compound; system; theory; remark; core-level O 1s binding energy (from the vacuum level of the adsorbate-free surface, calibrated to one measured line) [eV]; core-level O 1s binding-energy shift (relative to the substrate's own line) [eV]
(101) face of alpha-cristobalite SiO2 with 2.4 O-bound trimethylsilyl groups and 2.4 OH groups per square nanometre; "surface O atom (bonded to H and Si, and to Ga of the adsorbate; 3.3 Å below the adsorbate-free surface's top heavy atom) beside intact adsorbed GaCl3, coverage 0.61 per nm²"; HSE06 ΔSCF on r2SCAN+rVV10 geometries; "its lab check passed, but had no case like this; one of several forms of this termination"; 539.24; 2.01